DFT results

NH2 on the (110) surface of molybdenum precovered with 4.5 N(CH3)2 species per nm², lateral cell area: 1.12 nm² by rev-vdW-DF2 (remark: the layer rearranges into a higher form than its reference, and a lower one may exist) → minimum adsorbate–surface N–Mo distance 2.17 Å, intra-adsorbate N–H bond length 1.02 Å